First-principles data

PBEsol on HSE06 geometries run on silicon-I, In_Si, charge 0, spin 1/2, about Cs symmetry, nucleus: Si with 3 Si at 2.33 Å and 1 In at 2.60 Å, with the most spin (remark: the cell is far too small for this state; the isotropic part lacks core polarization) finished: ²⁹Si isotropic hf coupling (Axx + Ayy + Azz)/3 = -15.7 MHz, anisotropic part b of the silicon-29 hyperfine interaction (where A∥ = a + 2b) = -11.8 MHz